{"formula": "SrVO2(PO4)", "sg": "P21/c", "case": "(100) surface, ending in O over O and VP", "xc": "DFT (r2SCAN)", "surface energy σ [J m⁻²]": 0.64}
{"formula": "Magnéli phase O11V6(103)", "case": "top layer 2 O, then 2 O and 2 O", "xc": "DFT (r2SCAN)", "surface energy σ [J m⁻²]": 0.96}